{"compound": "gas-phase EI fragmentation CH2F + e⁻ → [CH2]⁺ + F + 2e⁻", "method": "CCSD(T)//ωB97X-D3(BJ)", "remark": "not checked against measurements", "thermodynamic energy threshold E_thr at 0 K [eV]": 15.42}
{"compound": "gas-phase negative ion formation via e⁻ + WHF → WF⁻ + H", "method": "ωB97M-V//ωB97X-D3(BJ)", "remark": "not checked against measurements", "thermodynamic energy threshold E_thr at 0 K [eV]": 1.77}
{"compound": "gas-phase ion-pair formation e⁻ + Ru(CO)(PMe3) → Ru(CO)⁻ + PMe3⁺ + e⁻", "method": "B2GP-PLYP-D3(BJ)//ωB97X-D3(BJ)", "remark": "not checked against measurements; a ground state's spin is unsure; spin-contaminated", "thermodynamic energy threshold E_thr at 0 K [eV]": 8.87}
{"compound": "reaction C6F12O(g) + e⁻ → CF3CF2C(O)C(CF3)2(g) + F⁻(g)", "system": "parent molecule: perfluoro(2-methyl-3-pentanone)", "method": "B2GP-PLYP-D3(BJ)//ωB97X-D3(BJ)", "remark": "not checked against measurements", "thermodynamic energy threshold E_thr at 0 K [eV]": 1.02}
{"compound": "reaction Mo(C2H4)(CO)4(g) + e⁻ → Mo(C2H4)(CO)3(g) + CO⁺(g) + 2e⁻", "method": "B2GP-PLYP-D3(BJ)//ωB97X-D3(BJ)", "remark": "not checked against measurements", "thermodynamic energy threshold E_thr at 0 K [eV]": 15.71}
{"compound": "dissociative (e,2e) reaction of gas-phase CHI leading to neutral CH and the I⁺ ion", "method": "ωB97M-V//ωB97X-D3(BJ)", "remark": "a ground state's spin is unsure", "thermodynamic energy threshold E_thr at 0 K [eV]": 12.94}
{"compound": "the gas-phase dissociative ionization e⁻ + Ni(OMe) → Ni⁺ + OCH3 + 2 e⁻", "method": "B2GP-PLYP-D3(BJ)//ωB97X-D3(BJ)", "remark": "not checked against measurements; the double hybrid and the other functionals disagree; spin-contaminated; an electronic state is unsure", "thermodynamic energy threshold E_thr at 0 K [eV]": 9.62}
{"compound": "the gas-phase ion-pair formation e⁻ + SiF2(NiPr2) → SiF(NiPr2)⁺ + F⁻ + e⁻", "method": "ωB97M-V//ωB97X-D3(BJ)", "remark": "not checked against measurements", "thermodynamic energy threshold E_thr at 0 K [eV]": 9.30}
{"compound": "gas-phase dissociative ionization e⁻ + Nb(NtBu)(NEt2)3 → Nb(NEt2)3 + NtBu⁺ (rearranged) + 2 e⁻", "method": "PBE0-D3(BJ)//ωB97X-D3(BJ)", "remark": "not checked against measurements", "thermodynamic energy threshold E_thr at 0 K [eV]": 11.42}
{"compound": "gas-phase dissociative electron attachment e⁻ + HfCpCl → HfCp + Cl⁻", "method": "r2SCAN-D4//ωB97X-D3(BJ)", "remark": "not checked against measurements; a ground state's spin is unsure", "thermodynamic energy threshold E_thr at 0 K [eV]": 2.01}
{"compound": "gas-phase dissociative ionization e⁻ + ZrCpCl2 → ZrCpCl⁺ + Cl + 2 e⁻", "method": "PBE0-D3(BJ)//ωB97X-D3(BJ)", "remark": "not checked against measurements", "thermodynamic energy threshold E_thr at 0 K [eV]": 11.37}
{"compound": "dissociative (e,2e) reaction of gas-phase HfOF2 leading to neutral HfF2 and the O⁺ ion", "method": "r2SCAN-D4//ωB97X-D3(BJ)", "remark": "not checked against measurements; the spin-orbit correction may lower a closed shell slightly too much", "thermodynamic energy threshold E_thr at 0 K [eV]": 20.79}
{"compound": "reaction WSF3(g) + e⁻ → WSF2⁺(g) + F⁻(g) + e⁻", "method": "ωB97M-V//ωB97X-D3(BJ)", "remark": "not checked against measurements", "thermodynamic energy threshold E_thr at 0 K [eV]": 10.33}
{"compound": "reaction RuO2Cl2(g) + e⁻ → RuOCl2⁺(g) + O⁻(g) + e⁻", "method": "PBE0-D3(BJ)//ωB97X-D3(BJ)", "remark": "not checked against measurements", "thermodynamic energy threshold E_thr at 0 K [eV]": 11.99}
{"compound": "gas-phase dissociative electron attachment e⁻ + W(tBu)Cl5 → W(tBu)Cl4⁻ + Cl", "method": "r2SCAN-D4//ωB97X-D3(BJ)", "remark": "not checked against measurements", "thermodynamic energy threshold E_thr at 0 K [eV]": -0.57}
{"compound": "the gas-phase dissociative electron attachment e⁻ + RuH2F → RuHF⁻ + H", "method": "r2SCAN-D4//ωB97X-D3(BJ)", "remark": "not checked against measurements; a species has a lower, rearranged form", "thermodynamic energy threshold E_thr at 0 K [eV]": 0.69}